Computed values

| Compound | Case | Method | Remark | Segregation energy at the most stable site, relative to a substitutional site in bulk HfO$_{2}$ (negative = favorable segregation) [eV] |
|---|---|---|---|---|
| Zr substituting for Hf at the (011) twin boundary in monoclinic HfO$_{2}$ | charge 0, one solute atom per 1.13 nm² | DD-PBE0 | not checked against measurements | -0.06 |